First-principles data

Within harmonic transition-state theory on RPBE//rev-vdW-DF2, the reaction CHNH* → CNH* + H* on Al-terminated NiAl(100) is found to have a 200 °C forward rate constant, log10(k/s⁻¹) of -5.5, a 300 °C forward rate constant, log10(k/s⁻¹) of -2.2, a 400 °C forward rate constant, log10(k/s⁻¹) of 0.1 and a log10 of the reverse rate coefficient in s⁻¹ per surface site at 300 °C, for unit coverages of the reacting species of 2.3.
Within harmonic transition-state theory on RPBE//rev-vdW-DF2, the loss of one F atom from adsorbed MoOF₄ to the Mo(110) surface, leaving MoOF₃* and F*, at a boron precoverage of 23.2 atoms per nm² (A = 1.12 nm²) (remark: DFT didn't follow the whole path; may be too fast, as any rise to the separated fragments isn't counted) is found to have a 200 °C forward rate constant, log10(k/s⁻¹) of 9.9, a 300 °C forward rate constant, log10(k/s⁻¹) of 10.3, a 400 °C forward rate constant, log10(k/s⁻¹) of 10.6 and a log10 of the reactive sticking coefficient at 300 °C of -6.8.